At the r²SCAN level, Nb6FeSn2 (P31m, #157) shows a density of states within about 0.4 eV of the Fermi level of 0.713 states/eV per atom.
At the r2SCAN+rVV10 level, nickel substituting for iridium (next to 3 Al and 6 Th) in ThIrAl (P31m, #157) (sublattice concentration 1/9) shows a density of states within about 0.4 eV of the Fermi level of 0.578 states/eV per atom.
At the N12 level, neutral helium in an interstitial position in LaY5As6 (C2/m, #12) (36-atom simulation cell) shows a density of states within about 0.4 eV of the Fermi level of 0.128 states/eV per atom.
According to PBEsol, a neutral titanium-on-rhodium antisite defect (site 2 of 3) in ScTi4Rh5 (P4/mmm, #123) (40-atom simulation cell) has a density of states within about 0.4 eV of the Fermi level of 0.983 states/eV per atom.
At the r²SCAN level, lanthanum substituting for barium (20-fold site) in BaPt3 (C2/m, #12) (sublattice concentration 1/9) shows a density of states within about 0.4 eV of the Fermi level of 0.544 states/eV per atom.
At the PBEsol level, a neutral vacancy on the selenium sublattice (4-fold site) in Co9Se8 (I4/mmm, #139) (34-atom simulation cell) shows a density of states within about 0.4 eV of the Fermi level of 0.755 states/eV per atom, a spin polarisation near the Fermi level of -16.03 %, a net spin moment of the cell of 4.661 μB and a largest spin moment on one atom of 1.399 μB.
At the TM level, a nanosheet of AgP2VS6 (remark: not the ground state) shows a density of states within about 0.4 eV of the Fermi level of 0.232 states/eV per atom, a spin polarisation near the Fermi level of 44.42 % and a largest spin moment on one atom of 1.697 μB.
At the PBEsol level, InB5P3As3 (Cm, #8) shows a density of states within about 0.4 eV of the Fermi level of 0.119 states/eV per atom.